{"formula": "amorphous SiO2 with 2.1 OSiMe3 and 2.1 OH per nm²", "case": "surface C atom (bonded to 3 H, and to C of the adsorbate; 0.4 Å above the adsorbate-free surface's top heavy atom) beside reacted HCOOH (turned into C2H5O2 (with CH3 from the slab, on Si)), 0.69 nm⁻² coverage", "xc": "r²SCAN ΔSCF on r²SCAN+rVV10 geometries", "remark": "its lab check passed, but had no case like this; one small patch, and a learned potential made the glass; the surface is metastable, as it has a lower form; other products may be lower", "core-level C 1s binding energy (from the vacuum level of the adsorbate-free surface, calibrated to one measured line) [eV]": 289.68}
{"formula": "Ga/Y co-substituted wurtzite AlN with cation-site fractions of 16.7% Ga and 16.7% Y", "case": "cell and ions relaxed to zero stress, single Al32Ga8Y8N48 SQS cell", "xc": "DFT (r2SCAN)", "longitudinal sound speed along c at open circuit [km/s]": 8.75}
{"formula": "gaseous OsO4", "case": "name: osmium tetroxide", "xc": "ωB97M-V//ωB97X-D3(BJ)", "remark": "not checked against measurements; unsure, as CCSD(T) disagrees", "vertical electron affinity [eV]": 2.12, "anion vertical detachment energy [eV]": 2.92}
{"formula": "beta-silicon carbide", "case": "substitutional Te impurity at the C site, charge state +1, 1 unpaired electron, free-carrier scattering neglected", "xc": "PBEsol (partly with r²SCAN force constants) + T-matrix and Boltzmann transport", "remark": "the same calculation in r2SCAN missed its lab check on dopants that give free carriers; the defect's scattering is probably a little low; leaves out scattering by the defect's spin or reorientation; may not be converged in the phonon mesh", "lattice thermal conductivity at 300 K (1e17 defects/cm³) [W/(m K)]": 477, "lattice thermal conductivity at 300 K (1e18 defects/cm³) [W/(m K)]": 446, "lattice thermal conductivity at 300 K (1e19 defects/cm³) [W/(m K)]": 345, "lattice thermal conductivity at 300 K (1e20 defects/cm³) [W/(m K)]": 165}
{"formula": "TiN", "sg": "Fm-3m", "case": "Mo on Ti's site at the coherent twin boundary through the cations on (111)", "xc": "RPBE on r²SCAN geometries", "remark": "not checked against measurements; the reference site may not be converged", "segregation energy (on the site nearest the fault plane, negative if bound) [eV]": -0.433}
{"formula": "one In atom on free-standing monolayer 1H-MoTe2 with one Te vacancy in the upper face", "xc": "rev-vdW-DF2 on r²SCAN+rVV10 geometries", "remark": "the same calculation in r2SCAN+rVV10 missed its lab check", "binding energy (at its deepest site, against the free atom, positive if bound) [eV]": 2.36, "energy relative to the free atom (at the transition state for passing through) [eV]": 1.13, "energy relative to an adatom on the pristine sheet (at its deepest site) [eV]": -1.21, "energy relative to an adatom on the pristine sheet (at the transition state for passing through) [eV]": 2.28}
{"formula": "hcp metallic lead", "sg": "P63/mmc", "case": "orientation-averaged, single crystal, diffuse surface scattering (p = 0)", "xc": "RPBE + a Boltzmann size-effect model", "remark": "not checked against measurements; the phonons aren't converged; the lattice has imaginary phonons at 295 K in one or more functionals", "square-wire resistivity at 295 K (5 nm wide) [μΩ cm]": 42.7, "square-wire resistivity at 295 K (10 nm wide) [μΩ cm]": 33.1, "square-wire resistivity at 295 K (20 nm wide) [μΩ cm]": 28.4, "square-wire resistivity at 295 K (50 nm wide) [μΩ cm]": 25.8}
{"formula": "cyclo[CH2CH2CH2CH2CH2]* → cyclo[CH2CH2CH2CH2CH]* + H* on the Si-terminated (10-12) surface of TaSi2", "xc": "harmonic transition-state theory on r²SCAN+rVV10//rev-vdW-DF2", "remark": "the same calculation in rev-vdW-DF2 missed its lab check on barriers; the barrier may be too low, as DFT didn't follow the whole path", "log10 of the forward rate constant in s⁻¹ (200 °C)": 0.2, "log10 of the forward rate constant in s⁻¹ (300 °C)": 2.2, "log10 of the forward rate constant in s⁻¹ (400 °C)": 3.6, "log10 of the backward rate constant in s⁻¹ (300 °C, per site at unit coverages)": -0.4, "log10 of the reaction probability per collision from the gas (300 °C)": -9.8}